According to GGA-PBEsol, a neutral vacancy on the Al sublattice in tetragonal Al2Se4Zn (P-42m, no. 111) (56-atom host supercell) has a total spin moment ms of the cell of 1 μB and a maximum spin magnetic moment on a single atom of 0.268 μB.

According to r²SCAN+rVV10, a neutral vacancy on the Ti sublattice in cubic GeIrMnTi (F-43m, no. 216) (32-atom host supercell) (remark: doubtful: the moment doesn't fit the electron count, so bands are partly filled on this k-mesh) has a total spin moment ms of the cell of 4.222 μB and a maximum spin magnetic moment on a single atom of 1.782 μB.

At the r²SCAN level, P substituting for O (site 2 of 2) in Ta2VO6 (P42/mnm) (1 in 24) (remark: not the ground state) shows a total spin moment ms of the cell of 11 μB and a maximum spin magnetic moment on a single atom of 2.165 μB.

According to DSH, a neutral Li antisite on the Sb site in orthorhombic BiLi4Rb2Sb (Pmm2, no. 25) (32-atom host supercell) (remark: doubtful: a hybrid seldom loses a moment, so this one has probably kept a false state from its start) has a total spin moment ms of the cell of 0.000 μB and a maximum spin magnetic moment on a single atom of 0.011 μB.